## monoclinic ZrO2 (space group P21/c), N on O's site next to Ta on Zr's site, charge -1, spin 1/2, on the O site with 4 Zr at a mean 2.21 Å, about C1 symmetry, nucleus: Zr with 6 O at 2.08 to 2.29 Å and 1 N at 2.12 Å, 3.93 Å from the atom with the most spin
PBEsol on HSE06 geometries results
remark: not checked against measurements; the sign means little, as η is near 1
quadrupole interaction constant eQV_zz/h for zirconium-91: 29.6 MHz

## HZO (space group Pc, monoclinic), Sr_{Hf}-Sr_{Hf}, polar orthorhombic phase, Hf and Zr in alternate (001) planes, charge -1, spin 1/2, about C1 symmetry, nucleus: Zr with 7 O at 2.02 to 2.29 Å, 3.99 Å from the atom with the most spin
PBEsol on HSE06 geometries results
remark: this charge is never the stable one
quadrupole interaction constant eQV_zz/h for zirconium-91: 23.0 MHz
Voronoi atomic spin population ρ: 0.011 electrons